DFT results

crystal	space group	system	experiment	functional	remark	calculated lowest direct bandgap [eV]
CsHClF	Ima2	-1.5% biaxial strain in the (010) plane	-	HSE06@PBE	-	6.676
tetragonal PbTiO3	P4mm	-	-	PBE+rVV10L	doubtful: it relaxed to a cell whose proportions differ from the given one's by over 8%	2.605
SnGeSeTe	Pmn21	+1% uniaxial strain along [001]	-	HSE06@PBE	-	0.952
ordered MoS₁.₂₅Se₀.₇₅	P3m1	under biaxial strain of -1% in the (0001) plane	-	HSE06@PBE	-	1.570
Al₂O₃	R3m	+1.5% uniaxial deformation along [112̄0]	unstrained Al2O3 (α (corundum), R-3c): band gap = 9.0 eV (approximate value)	HSE06@PBE	-	5.692
HfGeO4	P4/nbm	-	-	r²SCAN	-	4.663
YScO3	P63/mmc	-	-	GGA-PBE	-	3.249
Sn₃SiGe₂O₁₂	P2	-	-	GGA-PBEsol	-	2.263
Al₂GaNP₂	P3m1	pressurized to 1.5 GPa	-	r2SCAN0	-	1.133
cubic BaTiO₃	Pm3̄m	under biaxial strain of +2.4% in the (001) plane	unstrained BaTiO3 (Pm-3m): band gap = 3.41 eV (thermal gap from high-temperature equilibrium conductivity (above 600 C), conductivity minimum vs PO2)	GGA-PBEsol	-	1.781
Lu₃Sb₅O₁₂	I4̄3m	at the lattice parameters of Eu₃Sb₅O₁₂	-	r2SCAN0	-	5.319
Li₂BiNbO₆	R3̄	pressurized to 2 GPa	-	HSE06@PBE	-	3.092
AsPN₂Cl₄	Cm	+4.5% uniaxial deformation along [010]	-	r2SCAN+D4	-	3.413
GeSc₂SeTe₃	Imm2	-3% uniaxial deformation along [010]	-	DFT-LDA	doubtful: the gap is so narrow that the bands may be crossed or inverted	0.082
Al₃As₂Sb	Cm	-	-	HSE	-	1.819
Ba₂SnTiO₆	P4/mmm	pressurized to 4 GPa	-	HSE	-	3.474